Computed values

DFT (r2SCAN) run on Zr at the Σ3 (111)[1-10] symmetric tilt grain boundary in fcc Cu, substituting for Cu 2.1 Å from the boundary plane, one solute atom per 0.66 nm² (remark: this method missed its lab check) finished: segregation energy from a substitutional site in bulk Cu (negative if bound) = 0.05 eV